ordered Li₄Sn₀.₅Ge₀.₅O₄ (space group Amm2)
functional: DFT-PBEsol
formation energy: -1.99 eV per atom

NiSe₂V₂O₁₀ (space group P1̄), neutral vanadium vacancy, 30-atom simulation cell
functional: DFT-r2SCAN
average outward relaxation of the first-neighbor shell around the defect: 0.221 Å
max. displacement of host atoms: 0.490 Å